{"compound": "CaAu₂GaGe", "space_group": "P4/nmm, no. 129", "method": "r²SCAN+SOC", "electronic DOS in a window of about ±0.2 eV centered on the Fermi energy [states/eV per atom]": 0.380}
{"compound": "ScZrSnC", "space_group": "P6̄m2, no. 187", "system": "(112̄0) surface plane, 8.3 Å film", "method": "DFT-LDA", "electronic DOS in a window of about ±0.2 eV centered on the Fermi energy [states/eV per atom]": 0.644}
{"compound": "CuIn₆Sb₂", "space_group": "P6̄2m, no. 189", "method": "DFT-LDA", "electronic DOS in a window of about ±0.2 eV centered on the Fermi energy [states/eV per atom]": 0.471}
{"compound": "La₆GaSn₂", "space_group": "P6̄2m, no. 189", "method": "r²SCAN", "electronic DOS in a window of about ±0.2 eV centered on the Fermi energy [states/eV per atom]": 0.999}
{"compound": "HfSb2", "space_group": "Pnnm", "system": "(010) surface, 3.7 Å film", "method": "SG4", "electronic DOS in a window of about ±0.2 eV centered on the Fermi energy [states/eV per atom]": 0.896}
{"compound": "TaW₂Mo₄", "space_group": "I4mm, no. 107", "system": "(110) surface plane, 4.5 Å film", "method": "GGA-PBEsol", "electronic DOS in a window of about ±0.2 eV centered on the Fermi energy [states/eV per atom]": 1.169}
{"compound": "YCoGe2", "space_group": "Cmcm", "system": "(100) surface, 8.2 Å film", "method": "r²SCAN+rVV10", "electronic DOS in a window of about ±0.2 eV centered on the Fermi energy [states/eV per atom]": 0.735}
{"compound": "PtNi₆Zn₂", "space_group": "C2/m, no. 12", "system": "(100) surface plane, 3.8 Å film", "method": "HSE", "electronic DOS in a window of about ±0.2 eV centered on the Fermi energy [states/eV per atom]": 0.292, "spin polarisation of the electronic states near the Fermi level [%]": -14.02, "max. atomic spin moment m_s [μ_B]": 0.976}
{"compound": "MnGaB", "space_group": "Cmmm, no. 65", "system": "(110) surface plane, 11.1 Å film", "method": "r²SCAN", "electronic DOS in a window of about ±0.2 eV centered on the Fermi energy [states/eV per atom]": 0.367, "spin polarisation of the electronic states near the Fermi level [%]": -1.36, "max. atomic spin moment m_s [μ_B]": 2.882}
{"compound": "PtNi2", "system": "(001) film, about 11 Å thick, with Cu for the outermost Ni", "method": "HSE12s", "remark": "doubtful: the cells may be in different spin or electronic states, so their differences needn't come from the stated change", "electronic DOS in a window of about ±0.2 eV centered on the Fermi energy [states/eV per atom]": 0.309, "spin polarisation of the electronic states near the Fermi level [%]": -31.43, "max. atomic spin moment m_s [μ_B]": 0.988}
{"compound": "Zr₄RhGa", "space_group": "I422, no. 97", "system": "(100) surface plane, 9.9 Å film", "method": "r²SCAN+D3(BJ)+SOC", "electronic DOS in a window of about ±0.2 eV centered on the Fermi energy [states/eV per atom]": 0.958}
{"compound": "PdAl₂", "space_group": "Fm3̄m, no. 225", "system": "(110) surface plane, 6.2 Å film", "method": "GGA-PBEsol", "remark": "doubtful", "electronic DOS in a window of about ±0.2 eV centered on the Fermi energy [states/eV per atom]": 0.630}